Crystal & Space group & System & Theory & Energy of formation [eV per atom] \\
\hline
CaPPt & No. 26 & - & r2SCAN & -1.29 \\
shandite Co3In2S2 & - & - & r2SCAN & -0.33 \\
I6LiSc2 & No. 2 & - & r2SCAN+rVV10 & -1.38 \\
BiFeO4 & No. 109 & - & r2SCAN+U & -1.26 \\
Ca3Ir & No. 63 & - & r2SCAN+rVV10 & -0.27 \\
KB5O6(OH)4·2H2O & No. 41 & - & r2SCAN+rVV10 & -1.91 \\
Hf0.125Zr0.875SiO4 & I41/amd & random alloy & r2SCAN & -3.42 \\
NiFeGeO4 & No. 227 & random solid solution & r2SCAN+U & -1.65 \\
monoclinic AlGaO3 & - & - & r2SCAN & -2.70 \\
BiInSe & No. 62 & - & r2SCAN+rVV10 & -0.45 \\
TlAg2RhCl8 & P2/m & - & r2SCAN+rVV10 & -0.83 \\
In0.875Co0.125Sb & No. 216 & random solid solution & r2SCAN+rVV10 & -0.09 \\